Computed values

With PET-OMat-S (machine-learned potential), we obtain for Cu$_7$AuAg$_4$Sn$_4$ (P$\bar{4}$3m) a formation energy of 0.04 eV per atom.
With PBEsol+D3(BJ), we obtain for Zn$_2$GeP$_2$Cl$_2$ (C2) (remark: doubtful: it includes the strain energy of another functional's geometry) a formation energy of -0.26 eV per atom.
With PBEsol, we obtain for HfZrN$_2$ (P2/m) a formation energy of -1.98 eV per atom.
In the lab, PtS2 (P-3m1) shows a formation enthalpy of -108.8 kJ/mol. With LDA, we obtain for platinum disulfide (PtS$_2$) (P$\bar{3}$m1) (remark: doubtful: it includes the strain energy of another functional's geometry) a formation energy of -0.54 eV per atom.
When Ag2SO4 (Fddd) is measured, the formation enthalpy is -170.8 kcal/mol (298 K). Calculations on orthorhombic silver sulfate (Fddd) with SCAN (remark: doubtful: it includes the strain energy of another functional's geometry) yield a formation energy of -1.04 eV per atom.
With LAK, we obtain for Sc$_2$AlN$_3$ (C2/m) (remark: doubtful: it includes the strain energy of another functional's geometry) a formation energy of -1.74 eV per atom.
With PBE, we obtain for AlIn2GaO6 (R3) a formation energy of -1.88 eV per atom.
Calculations on SnGe$_3$O$_8$ (C2) with PW91 yield a formation energy of -1.47 eV per atom.
Calculations on Sc$_3$Al$_2$N$_5$ (C2/m) with PBEsol yield a formation energy of -1.71 eV per atom.
Calculations on LuCoTeSe (P3m1) with LDA yield a formation energy of -0.84 eV per atom.
Calculations on CuNiCo4S8 (F-43m) with PBEsol yield a formation energy of -0.56 eV per atom.
Calculations on Nb$_2$W$_3$ (Fmmm) with PET-MAD-S 1.6 (machine-learned potential) yield a formation energy of -0.04 eV per atom.
Calculations on Al5BN6 (P-62m) with rVV10 yield a formation energy of -1.01 eV per atom.
With LDA, we obtain for Ni2Pt4GeSi5 (Pm) (remark: doubtful: it includes the strain energy of another functional's geometry) a formation energy of -0.53 eV per atom.
With r²SCAN, we obtain for iron(III) tantalate (FeTaO$_4$) (Cmcm) a formation energy of -2.33 eV per atom.
Calculations on Ta$_2$NbSi$_6$ (C222) with LDA (remark: doubtful: it includes the strain energy of another functional's geometry) yield a formation energy of -0.59 eV per atom.